Task: estimate the DFT (LDA) result for ordered Bi₂Te₁.₅S₁.₅ (space group Pmn2₁) (remark: doubtful: it includes the strain energy of another functional's geometry).
Answer: energy of mixing from Bi2S3 and Bi2Te3 in the Pnma structure 66.12 meV/atom

Task: estimate the MACE-MPA-0 (machine-learned potential) result for ordered Bi₂Te₂.₂₅S₀.₇₅ (space group Pm) (remark: doubtful: it includes the strain energy of another functional's geometry).
Answer: energy of mixing from Bi2S3 and Bi2Te3 in the Pnma structure 20.50 meV/atom